First-principles data

crystal & case & theory & remark & result \\
\hline
amorphous 1:3:2 indium-gallium-zinc oxide & In atom (with a share of the trapped electrons; neighbours O at 2.11, 2.22, 2.35, 2.45 and 2.49 Å; nearest metal In at 2.74 Å; 5.95 Å from the defect) at interstitial H (charge -1; as a hydroxyl; nearest metals Ga at 2.3 Å, Zn at 2.5 Å, Zn at 3.0 Å, In at 3.2 Å and Zn at 3.4 Å) & HSE06 on r²SCAN geometries & such values missed their lab check, which had only other elements; a learned potential made the glass; metals trap two of the electrons, and in HSE06 such forms are almost never as stable as charge +1 & C_Q (e²qQ/h) of ¹¹⁵In -447 MHz; η$_Q$ 0.75 \\
amorphous oxide of In and Zn in the atomic ratio 2:1 & In atom (bonded to 5 O at 2.09 to 2.24 Å), defect-free, quenched sample 6 & HSE06 on r²SCAN geometries & such values missed their lab check, which had only other elements; a learned potential made the glass & C_Q (e²qQ/h) of ¹¹⁵In 169 MHz \\
amorphous 10:1:1 indium-gallium-zinc oxide & In atom (bonded to 5 O; 3.48 Å from the defect) at an O vacancy holding one H (charge -1; as H on metal; the missing O was bonded to 4 In; nearest metals In at 1.7 Å, In at 1.9 Å, In at 2.6 Å, In at 2.6 Å and In at 4.0 Å) & DFT (r2SCAN) & such values missed their lab check, which had only other elements; a learned potential made the glass; it may ionize in a larger cell; metals trap two of the electrons, and in HSE06 such forms are almost never as stable as charge +1 & C_Q (e²qQ/h) of ¹¹⁵In 142 MHz; η$_Q$ 0.65 \\
amorphous 4:1:1 indium-gallium-zinc oxide & In atom (bonded to 6 O at 2.07 to 2.61 Å), defect-free, quenched sample 5 & HSE06 on r²SCAN geometries & such values missed their lab check, which had only other elements; a learned potential made the glass & C_Q (e²qQ/h) of ¹¹⁵In -222 MHz \\
amorphous oxide of In and Ga in the atomic ratio 3:1 & In atom (bonded to 5 O; 3.38 Å from the defect) at an O vacancy holding one H (charge +1; as H on metal; the missing O was bonded to 3 In and 1 Ga; nearest metals In at 2.1 Å, Ga at 2.2 Å, In at 2.2 Å, In at 2.5 Å and In at 3.4 Å) & LAK on r²SCAN geometries & such values missed their lab check, which had only other elements; a learned potential made the glass & C_Q (e²qQ/h) of ¹¹⁵In 286 MHz \\
In$_2$O$_3$ with an amorphous structure & In atom (bonded to 4 O at 2.00 to 2.12 Å), defect-free, quenched sample 7 & HSE06 on r²SCAN geometries & such values missed their lab check, which had only other elements; a learned potential made the glass & C_Q (e²qQ/h) of ¹¹⁵In -214 MHz \\
amorphous oxide of In and Zn in the atomic ratio 5:1 & In atom (bonded to 5 O; 3.90 Å from the defect) at an O vacancy holding two H (charge 0; as two H on metals; the missing O was bonded to 3 In; nearest metals In at 2.0 Å, In at 2.1 Å, In at 2.2 Å, In at 3.3 Å and Zn at 3.3 Å) & HSE06 on r²SCAN geometries & such values missed their lab check, which had only other elements; a learned potential made the glass & C_Q (e²qQ/h) of ¹¹⁵In 251 MHz \\
amorphous oxide of In and Zn in the atomic ratio 1:1 & In atom (bonded to 6 O at 2.17 to 2.45 Å), defect-free, quenched sample 5 & DFT (r2SCAN) & such values missed their lab check, which had only other elements; a learned potential made the glass & C_Q (e²qQ/h) of ¹¹⁵In -119 MHz; η$_Q$ 0.88 \\